At the EAM (force field) level, MgAuPd₂ in P4₂/mmc (+1% [110] uniaxial strain) shows a strain energy E_s of 0.367 meV atom⁻¹ and an axial stress under uniaxial loading (tensile positive) of 0.731 GPa.